Calculated properties

monoclinic HfO2 in P21/c, In on Hf's site next to N on O's site, charge +3, spin 1/2, on the O site with 3 Hf at a mean 2.08 Å, about C1 symmetry, nucleus: Hf with 7 O at 2.02 to 2.24 Å and 1 N at 2.58 Å, 2.58 Å from the atom with the most spin | PBEsol on HSE06 geometries (remark: the isotropic part lacks core polarization) | isotropic ¹⁷⁷Hf hyperfine coupling a: 19.8 MHz | axial ¹⁷⁷Hf hyperfine coupling b (A∥ = a + 2b): 1.22 MHz
hafnon (HfSiO4), (V_Si–P_Si) defect complex, charge 0, spin 1/2, about C1 symmetry, nucleus: Hf with 8 O at 1.96 to 2.41 Å, 3.18 Å from the atom with the most spin | PBEsol on HSE06 geometries (remark: the isotropic part lacks core polarization) | isotropic ¹⁷⁷Hf hyperfine coupling a: -5.55 MHz | axial ¹⁷⁷Hf hyperfine coupling b (A∥ = a + 2b): -0.23 MHz
HfZrO4 in Pc, (O_i–W_Hf) defect complex, polar orthorhombic phase, Hf and Zr in alternate (001) planes, charge -1, spin 1/2, about C1 symmetry, nucleus: Hf with 7 O at 2.07 to 2.26 Å, 3.6 Å from the atom with the most spin | HSE06 (remark: hardly checked against measurements for such a metal; the isotropic part lacks core polarization) | isotropic ¹⁷⁷Hf hyperfine coupling a: 9.64 MHz | axial ¹⁷⁷Hf hyperfine coupling b (A∥ = a + 2b): 0.60 MHz
α-Al2O3 in R-3c, (Si_Al–Hf_Al) defect complex, charge -1, spin 1/2, about C3 symmetry, nucleus: Hf with 6 O at 1.99 to 2.22 Å, part of the defect, 2.66 Å from the atom with the most spin | HSE06 (remark: this charge is never the stable one; the isotropic part lacks core polarization) | isotropic ¹⁷⁷Hf hyperfine coupling a: 28.6 MHz | axial ¹⁷⁷Hf hyperfine coupling b (A∥ = a + 2b): 1.64 MHz